Σ29 (730)[001] symmetric tilt grain boundary in bcc Ta | r²SCAN | radius of the largest interstitial hole, to the nearest nucleus 2.29 Å
fcc Rh [111]-tilt asymmetric GB (0 1 -1)/(1 5 -6) (8.9°) | r²SCAN (remark: a lower structure may exist) | radius of the largest interstitial hole, to the nearest nucleus 2.07 Å
39° (2 -1 2)/(3 -7 14) asymmetric grain boundary in C11b MoSi2 | r²SCAN (remark: a lower structure may exist) | radius of the largest interstitial hole, to the nearest nucleus 2.61 Å
fcc Cu STGB (Σ = 59, rotation axis [11-2], GB plane (7-13)) | r²SCAN | radius of the largest interstitial hole, to the nearest nucleus 2.11 Å
the Σ43 (335)[1-10] symmetric tilt grain boundary in bcc W | r²SCAN | radius of the largest interstitial hole, to the nearest nucleus 2.13 Å
(530)[001] symmetric tilt CSL boundary (Σ = 17) in diamond-lattice Si | r²SCAN | radius of the largest interstitial hole, to the nearest nucleus 2.50 Å
(213) twin boundary of C11b-WSi2 | r²SCAN | radius of the largest interstitial hole, to the nearest nucleus 1.92 Å
Σ59 (553)[1-10] symmetric tilt grain boundary in rock-salt TiC | r²SCAN | radius of the largest interstitial hole, to the nearest nucleus 2.15 Å
the Σ21 (4-21)[11-2] symmetric tilt grain boundary in CsCl-type RhAl | r²SCAN | radius of the largest interstitial hole, to the nearest nucleus 2.21 Å
symmetric [1-210] tilt GB on the (10-12) plane in hcp Ru | r²SCAN | radius of the largest interstitial hole, to the nearest nucleus 1.89 Å